DFT results

Crystal & Symmetry & experimental value & Method & Remark & Calculated band gap [eV] \\
\hline
A-type dipraseodymium trioxide & - & band gap 3.8 eV (hexagonal) & HSE06 & 4f levels left out & 5.2 \\
RbBi₂F₇ & C2/m & - & HSE06 & - & 6.2 \\
OsSbAs & P2₁2₁2₁ & - & r2SCAN & - & 0.7 \\
Rb₂ScGaCl₆ & Fm3̄m & - & HSE06 & - & 3.6 \\
CsK3F4 & R-3m & - & HSE06 & - & 7.8 \\
RbCrS & P4/nmm & - & r2SCAN & - & 0.0 \\
NbNiAs & Pnma & - & PBE & - & 0.0 \\
CuZn₂GaSe₄ & I4̄ & - & r2SCAN+rVV10 & - & 1.0 \\
KNaMg₂F₆ & Fm3̄m & - & HSE06 & - & 8.8 \\
Cd2Sb2O7 & Fd-3m & - & DD-r2SCANH with spin-orbit coupling & - & 3.2 \\
RbAlGe₃O₈ & P1̄ & - & r2SCAN+rVV10 & - & 4.3 \\
Cs₄Pb₃P₄S₁₅ & P1 & - & r2SCAN & - & 2.6 \\
Li₂MgMnN₂ & P4/nmm & - & r2SCAN & - & 1.2 \\
BaSrI₄ & P2₁2₁2₁ & - & r2SCAN+rVV10 & - & 4.3 \\
AlSCl & Iba2 & - & HSE06 & - & 5.7 \\
Na4CuF5 & R-3m & - & PBEsol & - & 2.3 \\